Computed values

YBiO4 (I41/amd) | MGGAC | m_e*: 0.33 m₀
Ca2PI (P3m1) | DFT-PBEsol | m_e*: 0.74 m₀
PbH3Br (Cmc21), at 5 GPa | r2SCAN+D3(BJ) | m_e*: 0.28 m₀
Mg2Cd2TeSe3 (Cm) | WC | m_e*: 0.13 m₀